DFT (PBEsol) run on Li2O (space group Pnma), -0.8% uniaxial strain along [100] finished: calculated lowest direct bandgap = 5.662 eV
r2SCAN meta-GGA run on rhombohedral RbCa₂BO₃Br₂ (space group R32) finished: calculated lowest direct bandgap = 4.494 eV
HSE06 hybrid DFT run on triclinic CaMg₃Ta₂N₆ (space group P1) finished: calculated lowest direct bandgap = 4.264 eV
r2SCAN0 run on triclinic Au₄Sn₂Se₃STe₂ (space group P1) finished: calculated lowest direct bandgap = 2.358 eV
r2SCANh run on trigonal PbHgSSe (space group P3m1) finished: calculated lowest direct bandgap = 1.697 eV
WC run on Rb2MgH4 (space group I4/mmm), on the lattice of Cs2MgH4 finished: calculated lowest direct bandgap = 3.370 eV
TASK run on rhombohedral RbIrS₂ (space group R3̄m), in the KIrS₂ lattice finished: calculated lowest direct bandgap = 2.059 eV
HISS run on BaPbTe2 (space group R-3m), on the lattice of SrPbTe2 finished: calculated lowest direct bandgap = 2.405 eV